DFT results

a-SiO₂ with an OH site density of 4.1 sites/nm², reaction [C6H4N3]* + HfCl4 → Cl* + [C6H4N3]HfCl3 at a full inhibitor layer of benzotriazole (bound by benzotriazole + OH* → C6H4N3* + H2O; 2.1 per nm²), less one molecule per cell,, cell footprint 1.45 nm², gas pressure set to 10 Pa; transition-state theory on HSE06-D3(BJ)//r2SCAN+rVV10 (remark: not checked against measurements; an unconfirmed saddle; one patch of a glass that a learned potential made; the reference layer relaxed to a lower form; the slab has a lower form; with estimated vibrations); base-10 logarithm of the per-site net rate in s⁻¹ at 150 °C, assuming no competing reactions: -7.2; base-10 logarithm of the per-site net rate in s⁻¹ at 250 °C, assuming no competing reactions: -3.0; base-10 logarithm of the per-site net rate in s⁻¹ at 350 °C, assuming no competing reactions: -2.0